DFT results

With RPBE at r2SCAN's lattice, we obtain for silicon-site carbon adjacent to silicon-site germanium in alpha-quartz SiO₂ (q = 0, point group C1) a mean distance from C to 4 O neighbours (for the defect's C) of 1.407 Å.